First-principles data

ThCr2Si2-type NdCo2P2
functional: r²SCAN
5d-projected electron count per Nd site in the occupied bands: 2.4
3d-projected electron count per Co site in the occupied bands: 7.9
band center ε_3d − EF of occupied Co states: -2.35 eV
3p-projected electron count per P site in the occupied bands: 3.6
band center ε_3p − EF of occupied P states: -4.87 eV